Computed values

PBE run on Ag2 K1 Nb1 S4 [I-42m] finished: VRH shear modulus G = 6.69 GPa, VRH Young's modulus = 18.75 GPa, C11 = 54.12 GPa, C12 = 41.29 GPa, C13 = 30.58 GPa
GFN1-xTB (tight binding) run on Ga5 In1 P6 [P3m1] finished: VRH shear modulus G = 35.69 GPa, VRH Young's modulus = 91.76 GPa, C11 = 120.2 GPa, C12 = 52.03 GPa, C13 = 36.39 GPa, C33 = 152.0 GPa
PET-OMAD-S (machine-learned potential) run on Hf1 N3 Zr2 [P-3m1] finished: VRH shear modulus G = 141.6 GPa, VRH Young's modulus = 357.4 GPa, C11 = 427.4 GPa, C12 = 139.2 GPa, C13 = 185.3 GPa, C33 = 381.3 GPa
PET-OMat-S (machine-learned potential) run on half-Heusler TiNiSi finished: VRH shear modulus G = 90.33 GPa, VRH Young's modulus = 222.8 GPa, C11 = 256.9 GPa, C12 = 80.47 GPa, C44 = 91.76 GPa, Poisson's ratio (Voigt–Reuss–Hill average) = 0.233
PBEsol run on Ga3As2Sb [I-4m2] finished: VRH shear modulus G = 36.97 GPa, VRH Young's modulus = 92.34 GPa, C11 = 117.0 GPa, C12 = 23.54 GPa, C13 = 43.76 GPa, C33 = 95.34 GPa
PET-OMat-S (machine-learned potential) run on ordered Mg0.5Hg0.5O [P3m1] finished: VRH shear modulus G = 29.80 GPa, VRH Young's modulus = 80.49 GPa, C11 = 118.2 GPa, C12 = 70.66 GPa, C13 = 59.16 GPa, C33 = 211.5 GPa
PET-MAD-S 1.6 (machine-learned potential) run on Ag1 Cd1 [Pm-3m], constrained to the MgAg lattice finished: VRH shear modulus G = 18.97 GPa, VRH Young's modulus = 53.30 GPa, C11 = 96.23 GPa, C12 = 92.34 GPa, C44 = 54.25 GPa, Poisson's ratio (Voigt–Reuss–Hill average) = 0.405
PET-MAD-S 1.6 (machine-learned potential) run on HgPbTe2 [P4/mmm] finished: VRH shear modulus G = 18.32 GPa, VRH Young's modulus = 47.92 GPa, C11 = 68.09 GPa, C12 = 38.89 GPa, C13 = 21.32 GPa, C33 = 75.88 GPa
LDA run on Ti1 Zn1 [Pm-3m], constrained to the MnZn lattice finished: VRH shear modulus G = 89.89 GPa, VRH Young's modulus = 243.2 GPa, C11 = 317.5 GPa, C12 = 253.7 GPa, C44 = 174.2 GPa, Poisson's ratio (Voigt–Reuss–Hill average) = 0.353
PET-OMat-S (machine-learned potential) run on N3 Nb2 [P-3m1] finished: VRH shear modulus G = 166.8 GPa, VRH Young's modulus = 421.3 GPa, C11 = 505.3 GPa, C12 = 192.4 GPa, C13 = 150.1 GPa, C33 = 681.9 GPa
PET-OMat-S (machine-learned potential) run on Al3 Cu1 Ni1 Rh1 [Amm2] finished: VRH shear modulus G = 63.45 GPa, VRH Young's modulus = 167.1 GPa, Poisson's ratio (Voigt–Reuss–Hill average) = 0.317, longitudinal sound speed in the polycrystalline material = 6.019 km s⁻¹, polycrystalline shear wave velocity = 3.117 km s⁻¹, θ_D^el = 442.1 K
PET-MAD-S 1.6 (machine-learned potential) run on Ba2Ag2CSe [P-6m2] finished: VRH shear modulus G = 9.97 GPa, VRH Young's modulus = 27.67 GPa, C11 = 72.67 GPa, C12 = 64.43 GPa, C13 = 24.94 GPa, C33 = 40.45 GPa
PET-OMat-S (machine-learned potential) run on Hg1 S1 Te5 Zn5 [Cm] finished: VRH shear modulus G = 20.12 GPa, VRH Young's modulus = 52.18 GPa, Poisson's ratio (Voigt–Reuss–Hill average) = 0.297, longitudinal sound speed in the polycrystalline material = 3.492 km s⁻¹, polycrystalline shear wave velocity = 1.877 km s⁻¹, θ_D^el = 203.0 K
GFN1-xTB (tight binding) run on R8 Ge [R-3] finished: VRH shear modulus G = 34.20 GPa, VRH Young's modulus = 86.18 GPa, C11 = 113.4 GPa, C12 = 41.16 GPa, C13 = 36.27 GPa, C33 = 88.80 GPa [experiment: Ge (Fd-3m): shear modulus = 54.8 GPa; Ge (cubic, Fd-3m): Young's modulus = 130.3 GPa (298 K)]
PBEsol+D3 run on cubic CsGeBr3 [Pm-3m] finished: VRH shear modulus G = 17.43 GPa, VRH Young's modulus = 43.92 GPa, C11 = 65.22 GPa, C12 = 13.17 GPa, C44 = 13.25 GPa
PET-OMat-S (machine-learned potential) run on Ga1 Li3 [Fm-3m] finished: VRH shear modulus G = 15.33 GPa, VRH Young's modulus = 38.57 GPa, C11 = 35.15 GPa, C12 = 22.25 GPa, C44 = 27.01 GPa, Poisson's ratio (Voigt–Reuss–Hill average) = 0.258
MACE-MPA-0 (machine-learned potential) run on O4 Si1 V1 [I41md] finished: VRH shear modulus G = 128.9 GPa, VRH Young's modulus = 329.5 GPa, C11 = 442.4 GPa, C12 = 71.62 GPa, C13 = 176.1 GPa, C33 = 545.6 GPa
PET-MAD-S 1.6 (machine-learned potential) run on S4 Se1 Sn4 Te3 [R3m] finished: VRH shear modulus G = 16.49 GPa, VRH Young's modulus = 43.19 GPa, C11 = 61.98 GPa, C12 = 30.60 GPa, C13 = 23.64 GPa, C33 = 60.88 GPa
PBEsol run on cubic CdSe [F-43m] finished: VRH shear modulus G = 15.33 GPa, VRH Young's modulus = 41.88 GPa, C11 = 63.64 GPa, C12 = 46.20 GPa, C44 = 22.37 GPa [experiment: CdSe (F-43m): Young's modulus = 53 GPa (film, on GaSb (211)B substrate, nanoindentation); CdSe (P63mc): shear modulus = 15.3 GPa]
SevenNet-l3i5 (machine-learned potential) run on wurtzite Si0.5Ge0.5 [P63mc] finished: VRH shear modulus G = 38.52 GPa, VRH Young's modulus = 98.06 GPa, C11 = 127.4 GPa, C12 = 49.94 GPa, C13 = 39.59 GPa, C33 = 135.0 GPa
PET-OMat-S (machine-learned potential) run on WCrAl8 [C2/m] finished: VRH shear modulus G = 65.14 GPa, VRH Young's modulus = 163.6 GPa
PET-OMat-S (machine-learned potential) run on Co3 Cu1 [P-6m2] finished: VRH shear modulus G = 76.17 GPa, VRH Young's modulus = 199.1 GPa, C11 = 294.4 GPa, C12 = 138.8 GPa, C13 = 91.90 GPa, C33 = 312.9 GPa
LDA run on beta-HgS [F-43m] finished: VRH shear modulus G = 15.57 GPa, VRH Young's modulus = 43.34 GPa, C11 = 77.51 GPa, C12 = 61.71 GPa, C44 = 24.46 GPa, Poisson's ratio (Voigt–Reuss–Hill average) = 0.392 [experiment: C11 = 81.3 GPa (β, 300 K), C12 = 62.2 GPa (β, 300 K), C44 = 26.4 GPa (β, 300 K)]
MACE-MPA-0 (machine-learned potential) run on Li2 Mg1 Pb1 [P63/mmc] finished: VRH shear modulus G = 18.28 GPa, VRH Young's modulus = 45.27 GPa, C11 = 64.78 GPa, C12 = 26.73 GPa, C13 = 5.16 GPa, C33 = 59.40 GPa